Within r²SCAN, a neutral Ga vacancy in YRu2Ga2C [P4/mmm] (24-atom cell, from the pure elements) is found to have an E_f of 1.2 eV.
Within r²SCAN, a substitutional Ge impurity at the Al site in tetragonal Al2YLa [P4/mmm] (1 in 16) is found to have a substitution energy E_sub of -0.6 eV.
Within r²SCAN, a neutral S-on-Tl antisite in Cu4TlS3 [P4/mmm] (32-atom cell) is found to have a mean density of states in a window of roughly ±0.4 eV centred on EF of 0.523 states/eV per atom.
A neutral Ti-on-Nb antisite (site 2 of 3) in trigonal TiNb3C2Ge2 [P3m1] (32-atom cell, from the pure elements) was studied in HSE06 (remark: doubtful: it includes the strain energy of another functional's geometry), where its E_f equals -0.5 eV.
Within HSE06, a neutral K vacancy (6-fold site) in triclinic K2AsHF6 [P1] (30-atom cell) is found to have a calculated widest gap in the density of states around EF of 3.595 eV, a calculated E_gap (HOMO-LUMO) of 2.361 eV, a total spin moment ms of the cell of 1 Bohr magnetons and a largest atomic spin magnetic moment of 0.209 Bohr magnetons.
Sc4Rh2CoPd [R-3m] was studied in r²SCAN, where its mean density of states in a window of roughly ±0.2 eV centred on EF equals 0.595 states/eV per atom.
A substitutional N impurity at the O site (site 2 of 3) in monoclinic TaCsP2O8 [C2/m] (1 in 24) was studied in HSE06, where its calculated widest gap in the density of states around EF equals 2.676 eV, its calculated E_gap (HOMO-LUMO) equals 2.676 eV, its total spin moment ms of the cell equals 1 Bohr magnetons and its largest atomic spin magnetic moment equals 0.561 Bohr magnetons.
tetragonal GaRhLa [P4/nmm] was studied in r²SCAN, where its lattice parameter along the a axis equals 4.334 angstrom, its c equals 7.187 angstrom, its density ρ equals 7.663 g/cm^3, its mean nearest-neighbor separation equals 2.728 angstrom and its separation of the closest pair of atoms equals 2.544 angstrom.